{"compound": "monoclinic NpInNa₂O₆", "space_group": "P2₁/c", "method": "r2SCAN", "net magnetic moment [μB/atom]": 0.0}
{"compound": "Ca2GaSeBr5", "space_group": "P3m1", "method": "r²SCAN+rVV10", "net magnetic moment [μB/atom]": 0.0}
{"compound": "rhombohedral SnPt₄Li₇Sb₃", "space_group": "R3m", "method": "r2SCAN", "net magnetic moment [μB/atom]": 0.0}
{"compound": "orthorhombic SnPd₂Mg", "space_group": "Cmcm", "method": "r2SCAN", "net magnetic moment [μB/atom]": 0.0}
{"compound": "K3AgSe2", "space_group": "R-3c", "method": "r²SCAN+rVV10", "net magnetic moment [μB/atom]": 0.0}
{"compound": "tetragonal ZnTc₂Si₂", "space_group": "I4/mmm", "method": "r2SCAN", "net magnetic moment [μB/atom]": 0.0}
{"compound": "RbCdScTe3", "space_group": "R3m", "method": "r2SCAN", "net magnetic moment [μB/atom]": 0.0}
{"compound": "rhombohedral InCuCs₂Cl₆", "space_group": "R3m", "method": "rev-vdW-DF2", "net magnetic moment [μB/atom]": 0.0}
{"compound": "tetragonal Al₂Ga", "space_group": "I4/mmm", "method": "r2SCAN", "net magnetic moment [μB/atom]": 0.0}
{"compound": "triclinic Hg₂BiCaF₇", "space_group": "P1", "method": "r2SCAN", "net magnetic moment [μB/atom]": 0.0}
{"compound": "monoclinic ThCBr", "space_group": "C2/m", "method": "r²SCAN+rVV10", "net magnetic moment [μB/atom]": 0.0}
{"compound": "rhombohedral MgRbI₃", "space_group": "R3̄", "method": "r²SCAN+rVV10", "net magnetic moment [μB/atom]": 0.0}
{"compound": "monoclinic NaLiN₂O₆", "space_group": "Pc", "method": "r2SCAN", "net magnetic moment [μB/atom]": 0.0}
{"compound": "monoclinic Nb₅SnSe₈", "space_group": "C2/m", "method": "r2SCAN", "net magnetic moment [μB/atom]": 0.0}
{"compound": "LaTcPO", "space_group": "P4/nmm", "method": "r2SCAN", "remark": "the magnetic order is undecided", "net magnetic moment [μB/atom]": 0.1}
{"compound": "Hg2GeF6", "space_group": "P-1", "method": "r2SCAN", "net magnetic moment [μB/atom]": 0.0}
{"compound": "triclinic Li₂SO₄·H₂O", "space_group": "P1", "method": "PBEsol", "net magnetic moment [μB/atom]": 0.0}
{"compound": "monoclinic SiF₂", "space_group": "C2/m", "method": "r²SCAN+rVV10", "net magnetic moment [μB/atom]": 0.0}
{"compound": "monoclinic InCa₂RbCl₆", "space_group": "P2₁/m", "method": "HSE06+D3", "net magnetic moment [μB/atom]": 0.0}
{"compound": "SrCd2P2", "space_group": "P-3m1", "method": "r²SCAN+rVV10", "net magnetic moment [μB/atom]": 0.0}
{"compound": "monoclinic InSiHSe₄", "space_group": "P2₁", "method": "r²SCAN+rVV10", "net magnetic moment [μB/atom]": 0.0}
{"compound": "rhombohedral Ba₆WO₁₂", "space_group": "R3̄", "method": "r2SCAN", "net magnetic moment [μB/atom]": 0.0}
{"compound": "Li4Au2InSn", "space_group": "R3m", "method": "r2SCAN", "net magnetic moment [μB/atom]": 0.0}
{"compound": "tetragonal OsTi₆Sb", "space_group": "P4/mmm", "method": "r2SCAN", "net magnetic moment [μB/atom]": 0.6}
{"compound": "orthorhombic BaSbO₂Cl", "space_group": "Cmcm", "method": "r²SCAN+rVV10", "net magnetic moment [μB/atom]": 0.0}
{"compound": "tetragonal LaSbS", "space_group": "P4/nmm", "method": "r²SCAN+rVV10", "net magnetic moment [μB/atom]": 0.0}
{"compound": "NaLa3Zn4I2", "space_group": "R-3m", "method": "r2SCAN", "net magnetic moment [μB/atom]": 0.0}
{"compound": "tetragonal TiCu₂Cs₂Se₄", "space_group": "P4₂/mcm", "method": "r2SCAN", "net magnetic moment [μB/atom]": 0.0}
{"compound": "hexagonal CaCN₂", "space_group": "P6₃/mmc", "method": "PBEsol", "net magnetic moment [μB/atom]": 0.0}
{"compound": "rhombohedral Pd₃LiNaK", "space_group": "R3m", "method": "r2SCAN", "net magnetic moment [μB/atom]": 0.0}
{"compound": "orthorhombic AlNi₂Lu₂", "space_group": "Immm", "method": "r2SCAN", "net magnetic moment [μB/atom]": 0.0}
{"compound": "tetragonal LiKSiAs₂", "space_group": "I4̄m2", "method": "r2SCAN", "net magnetic moment [μB/atom]": 0.0}